compound, symmetry, system, theory, result
MgPd2Au8, Immm, -, DFT (r2SCAN), (Vxx − Vyy)/Vzz at the Pd site 0.05
Al3TiN4, "Pm-3m, No. 221", "Ti 2p core level, reference: titanium, in space group 194", DFT (r2SCAN), core-level binding energy referenced to the Fermi level 453.73 eV; core-level shift -0.07 eV; final-state contribution to the CLS -0.94 eV
Y2Fe3Ir, "P6_3/mmc, No. 194", -, DFT (r2SCAN), absolute value of the nuclear quadrupole coupling constant of iridium 361 MHz; highest pure quadrupole resonance frequency of iridium 181 MHz
LiZr3Ir4, "I4/mmm, No. 139", 193Ir Mössbauer spectrum, DFT (r2SCAN), Mössbauer quadrupole splitting of iridium 1.59 mm/s; principal EFG component Vzz at the Ir site 10.3 ×10²¹ V/m²; (Vxx − Vyy)/Vzz at the Ir site 0.02
FeRh4Ir4, I4/mmm, -, r²SCAN with spin–orbit coupling, magnetocrystalline anisotropy K 5.84 MJ/m³; anisotropy energy E_ani 4.5 meV per magnetic atom
Ca2EuSbBr3, "P4/mmm, No. 123", -, r²SCAN+U, asymptotic Curie temperature -23 K
P42/mnm GeO2(100) on Pn-3m Cu2O(110), -, -, r²SCAN+rVV10, interface dipole potential step ΔV 1.25 eV
R3c BiAlO3(11-20) on P2/c YTaO4(001), -, -, r²SCAN+rVV10 with HSE06 band edges, conduction band step from the substrate to the film -1.62 eV
gallium selenide/GeBi2Te4 heterobilayer, -, -, r²SCAN+rVV10, potential step due to the interface dipole -0.027 eV
FeClF6, "P2_1, No. 4", -, r²SCAN with spin–orbit coupling, Fe orbital magnetic moment (spin quantization axis along b) 0.012 μB; orbital moment of Fe with magnetisation in the [1 0 0.70] direction 0.012 μB
HgInCl, I4/mmm, -, r²SCAN+rVV10, principal EFG component Vzz at the Hg site 17.5 ×10²¹ V/m²; (Vxx − Vyy)/Vzz at the Hg site 0.00; absolute value of the nuclear quadrupole coupling constant of mercury 164 MHz; highest pure quadrupole resonance frequency of mercury 81.9 MHz
BaTi2O5, "C2, No. 5", "neutral Ti-site vacancy, 4c site (0.17, 0.51, 0.2), under Ti-rich conditions", DFT (r2SCAN), energy of formation with atoms fixed at their unrelaxed positions 16.41 eV; total magnetic moment change ΔM 2 μB
SmVO3, "P2_1/c, No. 14", -, r²SCAN+U, "c-axis hole effective mass 3.9 m_0; hole effective mass along [010] 13 m_0; m*h,a 40 m_0"
NbV2As3, "Pmc2_1, No. 26", -, r²SCAN with spin–orbit coupling, magnetocrystalline anisotropy K 0.30 MJ/m³; anisotropy energy E_ani 0.092 meV per magnetic atom
Ta2FePt9, "P4/mmm, No. 123", -, DFT (r2SCAN), principal EFG component Vzz at the Ta site 1.41 ×10²¹ V/m²; (Vxx − Vyy)/Vzz at the Ta site 0.60; absolute value of the nuclear quadrupole coupling constant of tantalum 108 MHz; highest pure quadrupole resonance frequency of tantalum 22.3 MHz; principal EFG component Vzz at the Fe site 13.4 ×10²¹ V/m²; (Vxx − Vyy)/Vzz at the Fe site 0.10
CaZnSi2O6 clinopyroxene, -, holes, HSE06 with spin–orbit coupling, thermoelectric power at room temperature and a carrier density of 1e+18 cm⁻³ 662 μV K⁻¹; thermoelectric power at room temperature and a carrier density of 1e+19 cm⁻³ 464 μV K⁻¹; thermoelectric power at room temperature and a carrier density of 1e+20 cm⁻³ 270 μV K⁻¹; thermoelectric power at room temperature and a carrier density of 1e+21 cm⁻³ 98 μV K⁻¹